DFT results

Crystal, Space group, Theory, Result
NiSBr, Pmmn, r²SCAN+rVV10, N(E) within ~0.2 eV of EF 0.527 states/eV per atom
NaLaZr2O6, Fm-3m, PBE, density 5.144 g/cm3; mean nearest-neighbor separation 2.243 Å; lattice parameter a 8.285 Å; shortest distance between zirconium and a neighbouring atom 2.071 Å